At the r²SCAN+D3(BJ) level, a sheet of InGeS3 (space group C2/m) (2 layers) shows an energy of cleavage of 0.3 J m⁻².

At the r²SCAN+D3(BJ) level, a two-dimensional crystal of PtTe2 (space group P6_3mc) (1-layer slab) shows an energy of cleavage of 0.5 J m⁻².

According to optB88-vdW, a two-dimensional crystal of ordered Hf0.75Ti0.25Se2 (space group P2/m) (1-layer slab) has an energy of cleavage of 0.4 J m⁻².

At the r²SCAN+D3(BJ) level, a two-dimensional crystal of CdSn2I6 (space group C2/m) (1-layer slab) shows an energy of cleavage of 0.2 J m⁻².

According to rev-vdW-DF2, a sheet of TaS2H (space group R3m) (2 layers) has an energy of cleavage of 0.4 J m⁻².

According to LDA, a two-dimensional crystal of TlI-type TlBr (4-layer-thick film) has an energy of cleavage of 0.4 J m⁻².

At the rVV10 level, a two-dimensional crystal of Al3B5N5P3 (space group Cm) (1-layer slab) shows an energy of cleavage of 0.5 J m⁻².

At the r²SCAN+rVV10 level, a sheet of Nb2TiSe6 (space group C2/m) (2 layers) shows an energy of cleavage of 0.4 J m⁻².

According to rVV10, a sheet of NpO2F2 (space group R-3m) (2 layers) has an energy of cleavage of 0.3 J m⁻².

At the r²SCAN+rVV10 level, a two-dimensional crystal of InGa2Te3 (space group Cm) (1-layer slab) shows an energy of cleavage of 0.2 J m⁻².

According to r²SCAN+rVV10, a two-dimensional crystal of V3S2 (space group I4/mmm) (3-layer-thick film) has an energy of cleavage of 0.5 J m⁻².

At the HSE06+D3 level, a two-dimensional crystal of C2N2H5Cl (space group Cmc2_1) (1-layer slab) shows an energy of cleavage of 0.2 J m⁻².

At the r²SCAN+D3(BJ) level, a two-dimensional crystal of WReSe4 (space group Pmmn) (3-layer-thick film) shows an energy of cleavage of 0.5 J m⁻².

At the HSE06+D3 level, a two-dimensional crystal of ZnTe (space group R-3m) (2-layer-thick film) shows an energy of cleavage of 0.2 J m⁻².

According to r²SCAN+rVV10, a two-dimensional crystal of ZrNiBi (space group Cmcm) (2-layer-thick film) (remark: doubtful) has an energy of cleavage of 0.6 J m⁻².

According to rVV10, a sheet of CaFAt (space group P4/nmm) (2 layers) has an energy of cleavage of 0.3 J m⁻².